compound, space group, system, theory, remark, highest-frequency Γ mode without LO–TO splitting [cm^-1]
SrLa2S2F4, No. 139, "biaxially strained by +1% in the (001) plane, cell otherwise fixed", HSE06, without LO-TO splitting, 369